According to r²SCAN, La4Ga3Ge [Pmm2] has an atomic volume of 27.9 Å³ per atom.
According to Boltzmann equation in r2SCAN, orthorhombic CrVO4 [Cmcm] has a r2SCAN BTE coherent share of κ_lat at 300 K of 0.80 % and a r2SCAN BTE mode-averaged phonon linewidth normalized by frequency at 300 K of 0.65 %.
At the AMSET without the carriers' screening of phonons (r2SCAN's bands fitted to HSE06's, with spin-orbit coupling) level, ordered Cd0.75Zn0.25Se [P-43m] shows an electron mobility at 600 K (AMSET) of 161 cm²/(V s), a maximum n-type power factor at 600 K (AMSET) of 3.9 μW/(cm K²), a thermoelectric power from AMSET for 10¹⁹ electrons/cm³ at 600 K of -143 μV/K, a peak dimensionless figure of merit for electron carriers at 600 K with an assumed phonon thermal conductivity κph of 0.20, an AMSET electron mobility along the second-best axis at 600 K of 161 cm²/(V s) and an electron POP scattering rate at 600 K (undoped crystal) of 78.4 per ps.
According to r²SCAN, Sc2NiIn8 [P4/mmm] has a net spin moment of 0.00 μ_B/atom.
At the PBEsol level, PdSeS [P212121] (carriers: electrons, per-atom: 0.1) shows a critical temperature for superconductivity at an electron doping concentration of 0.1 per atom of 22.4 K, a superconducting Tc from an anisotropic calculation with 0.1 excess electrons/atom of 23.2 K, a λep (electron-doped, 0.1 e⁻/atom) of 2.03 and a logarithmic average phonon frequency ω_log at a doping of 0.1 electrons per atom of 10.1 meV.
According to r²SCAN, Nb2 O13 Se4 [Pc] has a formation energy per atom of -1.53 eV per atom.
At the HSE06 level, Al1 Ca3 Sb3 [Pnma] shows a calculated electronic band gap of 0.76 eV. Experiment gives it a band gap of 0.65 eV.
At the r2SCAN, Reuss's bound at 300 K level, MnP-type MoAs shows a r2SCAN Reuss-averaged bulk modulus at 300 K of 167.1 GPa.
At the r²SCAN level, Cd1 O4 Ru1 [P2/c] shows a G of 32 GPa and a Young's modulus of 88 GPa.
At the r2SCANh level, tetragonal AgInS2 shows a calculated electronic band gap of 1.47 eV. Experiment gives AgInS2 (I-42d) a band gap of 1.9 eV (chalcopyrite).
At the r2SCAN+rVV10 level, Cu1 Ir1 S4 Sn1 [Imma] shows a κL along the highest-κ direction at 300 K (r2SCAN, BTE) of 10.67 W/(m·K).
According to r²SCAN, Cd1 Ge1 Li2 O4 [Pmn2_1] has a mass density of 4.70 g/cm3, a decomposition energy ΔEd (compound minus competing phases) of -23 meV per atom and a crystal binding energy relative to isolated atoms of 4.37 eV per atom.